First-principles data

Compound & Symmetry & System & Method & Remark & Result \\
\hline
orthorhombic TiSSe & Pnma, No. 62 & - & r²SCAN & - & volume 21.8 Å³ per atom \\
orthorhombic Ti$_2$AgAl$_3$ & Cmmm, No. 65 & - & r²SCAN & - & resistivity at 300 K 17.5 μΩ cm \\
cubic AgTeF$_6$ & Fm$\bar{3}$m, No. 225 & +2.4% equibiaxial strain in (111), other strain components zero & PET-MAD-S 1.6 (machine-learned potential) & without LO-TO splitting & top optical phonon 449 cm⁻¹ \\
monoclinic Ba$_4$PtPd & C2/m, No. 12 & - & PET-OMat-S (machine-learned potential) & - & energy of formation -0.52 eV per atom \\
trigonal Ti$_3$S$_2$Se$_2$Te$_2$ & P3m1, No. 156 & - & r²SCAN+rVV10 & - & calculated band gap 0.00 eV \\
monoclinic Mo$_3$S$_4$Se$_2$ & Cm, No. 8 & lattice parameters set to Hf$_3$S$_4$Se$_2$ values & r²SCAN & - & net moment 0.24 μB per atom \\
trigonal Sc$_3$GeS$_2$ & P$\bar{3}$m1, No. 164 & - & SG4 & - & calculated band gap 0.00 eV \\
trigonal Pt$_3$Mg$_2$Cu & P$\bar{3}$m1, No. 164 & - & HSEsol & - & volume 14.8 Å³ per atom \\
monoclinic Ti$_3$GeO$_8$ & C2/m, No. 12 & - & PBEsol & - & lowest optical phonon at the zone centre (negative if imaginary) -117.1 cm⁻¹ \\
triclinic TiSe$_2$Cl$_2$ & P$\bar{1}$, No. 2 & lattice parameters set to ZrSe$_2$Cl$_2$ values & rVV10 & - & lowest optical phonon at the zone centre (negative if imaginary) 55.91 cm⁻¹ \\
La2Pd2PBiO2 & P4mm & at 10 GPa & HSE12s & - & density of states within about 0.2 eV of the Fermi level 0.319 states/eV per atom \\
rhombohedral Mg$_2$Zn$_2$S$_3$Te & R3m, No. 160 & +1.5% equibiaxial strain in (0001), other strain components zero & SevenNet-l3i5 (machine-learned potential) & without LO-TO splitting & top optical phonon 342 cm⁻¹ \\
cubic Sr$_3$YO & Pm$\bar{3}$m, No. 221 & - & r²SCAN & - & density 3.793 g/cm³; mean distance to the nearest neighbour 2.945 Å; lattice constant a 5.440 Å; mean distance from the Y site to its 12 nearest neighbours 3.847 Å \\
tetragonal CsRb$_3$Se$_2$ & P$\bar{4}$m2, No. 115 & lattice parameters set to CsRb$_3$S$_2$ values & HSE06 & - & calculated band gap 2.73 eV \\
Y2ZrP3 & I4/mmm & - & PBEsol & - & volume 20.4 Å³ per atom \\
monoclinic Cd$_3$SbCl$_3$ & Pm, No. 6 & - & PBEsol & - & hole mass (harmonic mean over directions) 0.205 m_e; shear modulus (Hill average) 5.48 GPa; Young's modulus (Hill average) 14.28 GPa; highest zone-centre vibration of the computed cell 241.4 cm⁻¹; Poisson's ratio (Hill average) 0.302; longitudinal speed of sound in a polycrystal 2.198 km/s \\